Simulation summary

tetragonal CdMnTe2 (space group P-4m2, No. 115) / HSE06 / V/N 34.0 Å^3/atom
Pd5InSe (space group P4/mmm) / PBEsol / V/N 16.1 Å^3/atom
wurtzite BeS, external pressure of 16 GPa / PET-OMat-S (machine-learned potential) / V/N 12.7 Å^3/atom
Hf2TiSiC4 (space group P3m1) / PBEsol / elastic modulus C13 132.1 GPa / elastic modulus C33 238.4 GPa / elastic modulus C44 32.64 GPa / VRH Poisson's ratio 0.374 / aggregate compressional wave velocity VP 5.584 km/s / S-wave velocity of the polycrystalline material 2.508 km/s